Computed values

Formula  Case  Method  Remark  Result
pristine α-Al₂O₃(0001)  surface O atom (bonded to 3 Al, and to Zr of the adsorbate; 0.1 Å below the adsorbate-free surface's top heavy atom; O-Al 1.79 to 2.00 Å, O-adsorbate Zr 2.31 Å) beside intact adsorbed ZrCl4, coverage 0.73 per nm²  r2SCAN on r2SCAN+rVV10 geometries  -  Bader charge of O (ground state) -1.61 e; Bader charge of O (with the core hole, counting its charge) -0.94 e
dehydrated amorphous SiO₂ with strained, exposed Si sites and 1.4 free OH/nm²  O atom (bonded to Ru, and to Si of the surface) of intact adsorbed RuO4, coverage 0.69 per nm²  r2SCAN on r2SCAN+rVV10 geometries  one small patch, and a learned potential made the glass; the surface is metastable, as it has a lower form  Bader charge of O (ground state) -0.97 e
monoclinic HfO₂  Ag_Hf, charge -1, atom: O with 3 Hf at 2.04 to 2.16 Å, 3.0 Å from the defect  r²SCAN  -  Bader charge of O (ground state) -1.31 e; change in the Bader charge of O (from the perfect crystal) 0.04 e
NH₂/H-terminated Si(100)-(2×1) (one of each per dimer, all NH₂ on the same side of the dimer row)  O atom (bonded to Mo; one of 2 alike) of intact adsorbed MoO2Cl2, coverage 0.85 per nm²  r2SCAN on r2SCAN+rVV10 geometries  at best metastable, as a reacted form is lower  Bader charge of O (ground state) -0.85 e; range of the initial-state O 1s shifts over the like atoms (highest less lowest) 0.25 eV